Computed values

We ran OFR2 on Sc4SiSe2S (Cmmm) (remark: doubtful: it includes the strain energy of another functional's geometry) and found that its configurational energy (I4/mmm ordering taken as zero) is 13.81 meV atom⁻¹.